{"formula": "hexagonal La2O3", "case": "substitutional Sc impurity at the La site (Sc_La), q = +1, S = 1/2, approximate Cs symmetry", "xc": "DD-PBE0 on HSE06 geometries", "spin population summed over all La atoms [electrons]": -0.01, "spin population summed over all O atoms [electrons]": 1.02, "spin population summed over all Sc atoms [electrons]": -0.01}
{"formula": "monoclinic ZrO2", "case": "La-Sc pair (La_Zr–Sc_Zr), spin-1/2 center with charge -1 and roughly C1 symmetry", "xc": "DD-PBE0 on HSE06 geometries", "remark": "this charge is never the stable one", "spin population summed over all La atoms [electrons]": 0.02, "spin population summed over all O atoms [electrons]": 1.01, "spin population summed over all Sc atoms [electrons]": -0.01, "spin population summed over all Zr atoms [electrons]": -0.02}